Computed values

free-standing (100) slab of tetragonal (P42/nmc) Hf0.5Zr0.5O2 with 8 cation layers, indexed on a 3.6 × 3.6 × 5.2 Å cell, Hf and Zr in alternate planes, with 3 × (O replaced by NH) on each face per 37 Å² cell
functional: r2SCAN+rVV10
remark: not checked against measurements; it may have no barrier to the lower form; only metastable
average cation Bader charge in cation layer 1 from the surface (averaged over both surfaces): 2.52 e
average cation Bader charge in cation layer 2 from the surface (averaged over both surfaces): 2.61 e
average cation Bader charge in cation layer 3 from the surface (averaged over both surfaces): 2.66 e
average cation Bader charge in cation layer 4 from the surface (averaged over both surfaces): 2.68 e

M-phase (P21/c) HfO2 (010) film with 3 layers of metal ions and vacuum on both sides, bare
functional: r2SCAN+rVV10
remark: not checked against measurements; it may have no barrier to the lower form; only metastable
average cation Bader charge in cation layer 1 from the surface (averaged over both surfaces): 2.58 e
average cation Bader charge in cation layer 2 from the surface (averaged over both surfaces): 2.65 e

substrate-free ZrO2 film with a thickness of 8 cation layers, cut parallel to the (011) plane of the polar Pca21 crystal, polar axis c, with 1 × (O replaced by 2 Cl) on each face per 38 Å² cell, faces named by its polarization as cut
functional: r2SCAN+rVV10
remark: not checked against measurements; the film left that phase as it relaxed, and what it became depends on the search
average Bader charge on the cations of cation plane 1, counting from the surface with positive polarization charge: 2.60 e
average Bader charge on the cations of cation plane 2, counting from the surface with positive polarization charge: 2.67 e
average Bader charge on the cations of cation plane 3, counting from the surface with positive polarization charge: 2.68 e
average Bader charge on the cations of cation plane 4, counting from the surface with positive polarization charge: 2.69 e
average Bader charge on the cations of cation plane 5, counting from the surface with positive polarization charge: 2.69 e
average Bader charge on the cations of cation plane 6, counting from the surface with positive polarization charge: 2.68 e